{"formula": "LuCd3", "sg": "Cmcm", "xc": "r2SCAN", "mean Bader charge (Lu) [e]": 1.47, "mean Bader charge (Cd) [e]": -0.49}
{"formula": "tetragonal BaNi2As2", "sg": "I4/mmm", "xc": "r2SCAN", "field gradient Vzz (Ba) [×10²¹ V/m²]": -5.05, "field gradient's asymmetry (Ba)": 0.00, "quadrupole coupling size (Ba) [MHz]": 28.8, "highest NQR line (Ba) [MHz]": 14.4, "field gradient Vzz (Ni) [×10²¹ V/m²]": 0.91, "field gradient's asymmetry (Ni)": 0.00}
{"formula": "Ti2Sn", "sg": "Cmcm", "xc": "r2SCAN", "calculated band gap [eV]": 0.0}
{"formula": "Fr2RaAm2O7", "sg": "I4/mmm", "xc": "HSE06", "calculated least direct gap [eV]": 2.73}
{"formula": "LiBaTmTe3", "sg": "Cmcm", "xc": "r2SCAN+rVV10 shifted to the HSE06 gap", "refractive index at 589 nm (along a)": 3.11, "refractive index at 589 nm (along b)": 2.87, "refractive index at 589 nm (along c)": 2.91}
{"formula": "Sn(OH)Br", "sg": "C2/m", "xc": "r2SCAN+rVV10", "mean electron effective mass [electron masses]": 0.39}
{"formula": "Mg4AgIn5", "sg": "P4/mmm", "xc": "r2SCAN", "mean Bader basin volume (Mg) [Å³]": 8.2, "mean Bader basin volume (Ag) [Å³]": 20.4, "mean Bader basin volume (In) [Å³]": 33.6}
{"formula": "ScTiCo2", "sg": "Fm-3m", "xc": "r2SCAN", "magnetisation [T]": 0.21, "spin polarisation at Fermi level [%]": 75}
{"formula": "PtS2Cl8", "sg": "P2_1/c", "xc": "r2SCAN+rVV10", "formation energy [eV per atom]": -0.5}
{"formula": "Y5NiZn4", "sg": "P4/mmm", "xc": "r2SCAN", "nearest neighbours (Y–Ni) [Å]": 2.97, "nearest neighbours (Y–Zn) [Å]": 3.06}
{"formula": "Sc6AlAs2", "sg": "P-62m", "xc": "r2SCAN", "magnetisation [T]": 0.36, "spin polarisation at Fermi level [%]": -51}
{"formula": "C6H22Cl4N2Sn", "sg": "P-1", "xc": "r2SCAN+rVV10", "elastic constant (C45) [GPa]": 0.5, "elastic constant (C46) [GPa]": 1.1, "elastic constant (C56) [GPa]": 0.1}
{"formula": "V6SnGe", "sg": "Amm2", "xc": "r2SCAN", "resistivity times mean free path along worst axis [×10⁻¹⁶ Ω m²]": 24.1, "spin polarisation of current [%]": 30}
{"formula": "mullite-type Bi2Ga2Al2O9", "xc": "r2SCAN", "shear modulus [GPa]": 66.3, "Young's modulus [GPa]": 166, "Poisson ratio": 0.25, "density [g/cm³]": 6.64, "hydrostatic bulk modulus [GPa]": 109, "universal anisotropy index": 0.31}
{"formula": "CaLaNi8C2", "sg": "P6/mmm", "xc": "r2SCAN", "reflectance (450 nm) [%]": 53, "reflectance (550 nm) [%]": 57, "reflectance (633 nm) [%]": 55, "reflectance (650 nm) [%]": 55}
{"formula": "K2AgGaF6", "sg": "Fm-3m", "xc": "r2SCAN", "mean Bader charge (K) [e]": 0.91, "mean Bader charge (Ag) [e]": 0.80, "mean Bader charge (Ga) [e]": 2.18, "mean Bader charge (F) [e]": -0.80}
{"formula": "skutterudite iron triantimonide", "xc": "r2SCAN", "field gradient Vzz (Fe) [×10²¹ V/m²]": 6.41, "field gradient's asymmetry (Fe)": 0.00, "field gradient Vzz (Sb) [×10²¹ V/m²]": -18.6, "field gradient's asymmetry (Sb)": 0.66, "quadrupole coupling size (Sb) [MHz]": 244, "highest NQR line (Sb) [MHz]": 68.4}
{"formula": "Y2MgIr4Ga3", "sg": "P-4m2", "case": "iridium-193 Mössbauer spectra", "xc": "r2SCAN", "mean isomer shift against Ir metal [mm/s]": 0.60}
{"formula": "Sc6Au5Ga", "sg": "Cmmm", "xc": "r2SCAN", "width of hyperbolic range [eV]": 0.00, "mean interband ε2 from 800 to 2500 nm": 29}
{"formula": "Au2SbP2", "sg": "C2/m", "xc": "r2SCAN", "calculated band gap [eV]": 0.0}
{"formula": "Ti2IrN", "sg": "R-3m", "xc": "r2SCAN", "field gradient Vzz (Ti) [×10²¹ V/m²]": -0.86, "field gradient's asymmetry (Ti)": 0.00, "quadrupole coupling size (Ti) [MHz]": 5.13, "highest NQR line (Ti) [MHz]": 1.10, "field gradient Vzz (N) [×10²¹ V/m²]": 0.13, "field gradient's asymmetry (N)": 0.00}
{"formula": "La3Pd7P4", "sg": "C2/m", "xc": "r2SCAN", "electrons per atom (filled shells, La 5d)": 2.0, "band centre from the Fermi level (filled shells, La 5d) [eV]": -3.14, "electrons per atom (filled shells, La 4f)": 0.2, "band centre from the Fermi level (filled shells, La 4f) [eV]": -2.25, "electrons per atom (filled shells, Pd 4d)": 9.2, "band centre from the Fermi level (filled shells, Pd 4d) [eV]": -3.31}
{"formula": "tetrathallium mercury hexaiodide", "sg": "P4/mnc", "xc": "HSE06", "calculated band gap [eV]": 1.8}
{"formula": "Mg3Rh4B2", "sg": "P2/m", "xc": "r2SCAN", "width of hyperbolic range [eV]": 0.00, "mean interband ε2 from 800 to 2500 nm": 31}
{"formula": "CaAl2Te4", "sg": "Cccm", "xc": "r2SCAN+rVV10", "electron density of states mass [m_e]": 0.31, "effective density of conduction states at 300 K [per cm³]": 4.4e+18, "distance to the next conduction band [eV]": 0.78, "hole mass [m_e]": 0.55, "hole density of states mass [m_e]": 1.1, "effective density of valence states at 300 K [per cm³]": 2.8e+19}
{"formula": "NbOICl2", "sg": "C2", "xc": "r2SCAN+rVV10", "mean Bader basin volume (Nb) [Å³]": 11.0, "mean Bader basin volume (O) [Å³]": 14.8, "mean Bader basin volume (I) [Å³]": 43.1, "mean Bader basin volume (Cl) [Å³]": 29.8}
{"formula": "La2Ag", "sg": "P4/mmm", "xc": "r2SCAN", "nearest neighbours (La–Ag) [Å]": 3.28, "nearest neighbours (La–La) [Å]": 3.74}
{"formula": "SrCa2PbS4", "sg": "Imma", "xc": "r2SCAN shifted to the HSE06 gap with spin–orbit coupling", "refractive index at long wavelengths": 2.42, "electronic permittivity": 5.87, "refractive index at 589 nm": 2.60, "birefringence at long wavelengths": 0.012, "birefringence at 589 nm": 0.021, "Abbe number": 9.9}
{"formula": "C6H11Cl2N3O10", "sg": "P-1", "xc": "r2SCAN+rVV10", "electrons per atom (filled shells, C 2p)": 2.7, "band centre from the valence band top (filled shells, C 2p) [eV]": -4.80, "electrons per atom (filled shells, H 1s)": 0.5, "band centre from the valence band top (filled shells, H 1s) [eV]": -6.45, "electrons per atom (filled shells, O 2p)": 4.7, "band centre from the valence band top (filled shells, O 2p) [eV]": -2.73}
{"formula": "K2MnVBr6", "sg": "P2_1/c", "xc": "HSE06", "sizes of the largest moments within atomic spheres (Mn) [μB]": 4.56, "sizes of the largest moments within atomic spheres (V) [μB]": 2.63}
{"formula": "Cs3Ga4Al5", "sg": "I-4m2", "xc": "r2SCAN", "hole mass (in the ab plane) [m_e]": 0.25, "hole mass (along c) [m_e]": 1.1}
{"formula": "Pt5InSn", "sg": "P4/mmm", "xc": "r2SCAN", "plasma frequency [eV]": 4.60, "rms Fermi velocity [×10⁵ m/s]": 6.06, "resistivity times mean free path [×10⁻¹⁶ Ω m²]": 15.8, "lowest plasma frequency [eV]": 4.36, "highest plasma frequency [eV]": 4.72, "resistivity times mean free path along best axis [×10⁻¹⁶ Ω m²]": 14.7}